First-principles data

Formula & Space group & System & Method & Remark & Result & experimental value \\
\hline
ordered GaP$_{0.2}$As$_{0.8}$ (11$\bar{2}$0) & R3m & 6.0 Å slab & MACE-MPA-0 (machine-learned potential) & - & surface energy 0.60 J/m² & - \\
A15 V$_{3}$Si & - & neutral Si on the vanadium site (Si$_{V}$), in the vanadium-rich limit, using a cell of 32 atoms & LDA & doubtful: it includes the strain energy of another functional's geometry & defect formation enthalpy ΔH$_{f}$ 1.82 eV & - \\
VSe$_{2}$ & P$\bar{3}$m1 & 2D slab, 1 ML & PBE+D3(BJ) & not the ground state & mean density of states in a window of roughly ±0.2 eV centred on E$_{F}$ 0.526 states/eV per atom; degree of spin polarisation around E$_{F}$ -15.09 %; largest local magnetic moment (spin contribution) 0.583 μ_B & - \\
CdHg2Zn2Te5 & Imm2 & (010) surface, 4.5 Å film & PET-OMat-S (machine-learned potential) & - & surface energy 0.13 J/m² & - \\
TiNbSiGe & Cm & (010) surface, 9.1 Å film & revPBE & doubtful: it includes the strain energy of another functional's geometry & surface energy 1.53 J/m² & - \\
KO$_{4}$Br (001) & I4$_{1}$/a & 9.8 Å slab & PBEsol & doubtful & minimum atomic pair distance r$_{min}$ 1.651 Å & - \\
ordered In$_{1.5}$Ga$_{0.5}$O$_{3}$ & R3 & neutral In vacancy defect (Vac$_{In}$) (site 2 of 3), 40-atom cell, μ$_{i}$ = μ$_{i}$(pure element) & PBE & - & defect formation enthalpy ΔH$_{f}$ 8.03 eV & - \\
CoNiAsSb & P3m1 & (11-20) surface, 7.4 Å film & PBEsol & - & WF 4.77 eV & - \\
Mg$_{2}$ZnO$_{3}$ & P2$_{1}$/m & neutral O vacancy defect (Vac$_{O}$) (next to 5 Mg and 1 Zn), supercell of 24 atoms & PBEsol & - & average displacement of first-nearest-neighbor atoms away from the defect site -0.019 Å; displacement d$_{max}$ of the most displaced host atom 0.486 Å & - \\
ZrVSi & P4/nmm & - & PBE & - & mean density of states in a window of roughly ±0.2 eV centred on E$_{F}$ 0.501 states/eV per atom & - \\
InSbSe$_{3}$ & - & neutral Se vacancy defect (Vac$_{Se}$) (next to 3 Sb) in a sheet, 35-atom cell, μ$_{i}$ = μ$_{i}$(pure element) & SevenNet-0 (machine-learned potential) & - & defect formation enthalpy ΔH$_{f}$ 0.40 eV & - \\
GeSSe & C2 & - & PW91 & - & calculated largest gap near E$_{F}$ 1.689 eV; calculated E$_{LUMO}$ − E$_{HOMO}$ 1.689 eV & - \\
InAlPAs & Pm & Pb replacing In (Pb$_{In}$) (site 2 of 3), sublattice concentration 1/6 & r2SCAN & - & substitution energy 1.70 eV & - \\
GaAl$_{5}$As$_{6}$ & Pm & - & mBJ & - & calculated electronic band gap 2.16 eV & - \\
3C-SiC & F$\bar{4}$3m & - & RPBE & - & calculated electronic band gap 1.40 eV & band gap 2.2 eV (3C, 298 K) \\
PdSi & - & film, in (100) orientation,, ~11 Å thick & PBEsol & - & mean density of states in a window of roughly ±0.2 eV centred on E$_{F}$ 0.401 states/eV per atom & - \\